a (10$\bar{1}$0)-oriented Ni$_{3}$U surface in P6$_{3}$/mmc was studied in r2SCAN, where its surface energy equals 1.8 J/m².